* [Ge(OH)6]²⁻ + C6H5NO2 ⇌ [Ge(C6H4NO2)(OH)5]²⁻ + H2O in water, ligand, in any protonation state: picolinate: ωB97M-V/SMD//B3LYP-D4 with 12 explicit outer waters (remark: not checked against measurements, and ωB97M-V/SMD's mean absolute error on binding constants is 2.5 log units) logarithm of the equilibrium constant (log_10 K) at 25 °C 1.9, ΔrG° at 25 °C -10.8 kJ mol⁻¹
* the reaction CH2CH(O)CCH* → CHCCH(CH)O* + H* on Ir(100): rev-vdW-DF2 length of the breaking C-H bond in the transition state 1.52 Å, imaginary frequency of the transition state (magnitude, rigid slab) 789 cm^-1, net adsorbate charge at the transition state from Bader analysis -0.90 e, zero-point energy correction to the forward activation energy -0.16 eV
* (110) surface of germanium with every outermost atom terminated by a single hydrogen atom, etch step (*Ge)(*GeH)GeF2 + HF(g) + HF(g) → (*Ge)GeF3 + *GeH2 + HF(g) (HF breaking the Ge-Ge chain bond, with a second HF as the proton's relay; once the site has reacted with 1 HF), simulation box with 1.36 nm² in-plane area: r2SCAN+rVV10 Δμ⊥ per cell (initial surface → TS, outward positive) -0.15 e Å, dipole moment change Δμz per cell (z pointing out of the surface, after minus before the step, any volatile product removed) -0.20 e Å
* TiAl (space group P4/mmm), L10 structure, in shear on (001) along [100], other stresses relaxed: RPBE shear component of the Cauchy stress at an imposed shear strain of 1.4% 1.50 GPa, shear component of the Cauchy stress at an imposed shear strain of 3.5% 3.71 GPa, shear component of the Cauchy stress at an imposed shear strain of 7% 7.22 GPa, shear component of the Cauchy stress at an imposed shear strain of 10.5% 10.3 GPa, shear component of the Cauchy stress at an imposed shear strain of 14% 12.7 GPa, shear component of the Cauchy stress at an imposed shear strain of 17.5% 14.2 GPa
* sinoite (Si2N2O), N(O), total magnetic moment 1 μB for q = 0 and 0 μB for q = -1: r²SCAN (remark: this method missed its lab check) (0/-) acceptor level above the valence band 1.49 eV, (0/-) acceptor level below the conduction band 4.14 eV
* amorphous GaZnO_x (Ga/Zn = 1/2), Ga atom (with a share of the trapped electrons; neighbours O at 1.84, 1.88 and 1.92 Å; nearest metal Zn at 2.53 Å; 1.54 Å from the defect) at an O vacancy (charge 0; the missing O was bonded to 2 Ga and 2 Zn; nearest metals Ga at 1.5 Å, Zn at 1.5 Å, Ga at 1.9 Å, Zn at 2.9 Å and Ga at 3.5 Å): r²SCAN (remark: such values missed their lab check; a learned potential made the glass; the sign means little, as η is near 1) C_Q(⁷¹Ga) 14.2 MHz, electric field gradient asymmetry parameter 0.88
* non-crystalline In–Ga–Zn oxide with [In]:[Ga]:[Zn] = 1:4:1, O atom (bonded to 1 In and 2 Ga; 1.91 Å from the defect) at interstitial H (charge -1; as a hydroxyl; nearest metals Ga at 2.5 Å, Ga at 2.6 Å, In at 2.8 Å, Ga at 2.8 Å and Ga at 3.6 Å): HSE06 on r2SCAN geometries (remark: such values missed their lab check; a learned potential made the glass; metals trap two of the electrons, and in HSE06 such forms are almost never as stable as charge +1; the sign means little, as η is near 1) C_Q(¹⁷O) 4.17 MHz
* amorphous InZnO_x (In/Zn = 1/3), Zn atom (with a share of the trapped electrons; neighbours O at 1.97, 2.00 and 2.09 Å; nearest metal Zn at 2.57 Å; 1.78 Å from the defect) at an O vacancy (charge 0; the missing O was bonded to 1 In and 3 Zn; nearest metals Zn at 1.6 Å, Zn at 1.8 Å, Zn at 1.8 Å, In at 2.6 Å and Zn at 3.1 Å): HSE06 ΔSCF on r2SCAN geometries (remark: not checked against measurements; a learned potential made the glass) Zn 2p core-level shift (CLS) from the mean Zn binding energy in the pristine film -0.32 eV